DFT results

According to r²SCAN, Co3Fe (P-1) has a partial DOS of Fe 3d states at EF per eV and Fe atom of 0.42 and a partial DOS of Co 3d states at EF per eV and Co atom of 0.72.
According to r2SCAN+U+rVV10, CrIn2Cl4 (I4/mmm) has a partial DOS of In 5s states at EF per eV and In atom of 0.003, a partial DOS of In 5p states at EF per eV and In atom of 0.009, a partial DOS of Cr 3d states at EF per eV and Cr atom of 0.48 and a partial DOS of Cl 3p states at EF per eV and Cl atom of 0.038.
According to r²SCAN, Pd7SbP2 (I4/mmm) has a partial DOS of Pd 4d states at EF per eV and Pd atom of 0.37, a partial DOS of Sb 5s states at EF per eV and Sb atom of 0.13, a partial DOS of Sb 5p states at EF per eV and Sb atom of 0.50 and a partial DOS of P 3p states at EF per eV and P atom of 0.51.
At the r²SCAN level, AuCuRhLa2 (P21/m) shows a partial DOS of La 5d states at EF per eV and La atom of 0.92, a partial DOS of La 4f states at EF per eV and La atom of 0.087, a partial DOS of Rh 4d states at EF per eV and Rh atom of 0.31, a partial DOS of Cu 3d states at EF per eV and Cu atom of 0.11 and a partial DOS of Au 5d states at EF per eV and Au atom of 0.064.
According to r²SCAN, Sn5Ni3Sr2 (Ibam) has a partial DOS of Sr 4d states at EF per eV and Sr atom of 0.35, a partial DOS of Ni 3d states at EF per eV and Ni atom of 0.45, a partial DOS of Sn 5s states at EF per eV and Sn atom of 0.052 and a partial DOS of Sn 5p states at EF per eV and Sn atom of 0.32.
At the r²SCAN level, V4Ge2CN (P-3m1) shows a partial DOS of V 3d states at EF per eV and V atom of 1.02, a partial DOS of Ge 4s states at EF per eV and Ge atom of 0.028, a partial DOS of Ge 4p states at EF per eV and Ge atom of 0.19, a partial DOS of C 2p states at EF per eV and C atom of 0.070 and a partial DOS of N 2p states at EF per eV and N atom of 0.11.
According to r²SCAN, Sc8CoIn3 (P63mc) has a partial DOS of Sc 3d states at EF per eV and Sc atom of 0.24, a partial DOS of Co 3d states at EF per eV and Co atom of 0.11, a partial DOS of In 5s states at EF per eV and In atom of 0.004 and a partial DOS of In 5p states at EF per eV and In atom of 0.065.
According to r²SCAN, In2Bi5O12 (C2/m) has a partial DOS of Bi 6s states at EF per eV and Bi atom of 0.16, a partial DOS of Bi 6p states at EF per eV and Bi atom of 0.028, a partial DOS of In 5s states at EF per eV and In atom of 0.00, a partial DOS of In 5p states at EF per eV and In atom of 0.005 and a partial DOS of O 2p states at EF per eV and O atom of 0.26.
According to r²SCAN, AgSc3N (Imma) has a partial DOS of Sc 3d states at EF per eV and Sc atom of 1.14, a partial DOS of Ag 4d states at EF per eV and Ag atom of 0.063 and a partial DOS of N 2p states at EF per eV and N atom of 0.038.
According to r²SCAN, Mo5V (Cmmm) has a partial DOS of V 3d states at EF per eV and V atom of 0.51 and a partial DOS of Mo 4d states at EF per eV and Mo atom of 0.40.
At the r²SCAN level, NbHf2Si2 (P4/mbm) shows a partial DOS of Hf 5d states at EF per eV and Hf atom of 0.38, a partial DOS of Nb 4d states at EF per eV and Nb atom of 0.63 and a partial DOS of Si 3p states at EF per eV and Si atom of 0.064.
At the r²SCAN level, MAB phase AlMo2B2 (Cmmm) shows a partial DOS of Mo 4d states at EF per eV and Mo atom of 0.76, a partial DOS of Al 3p states at EF per eV and Al atom of 0.073 and a partial DOS of B 2p states at EF per eV and B atom of 0.091.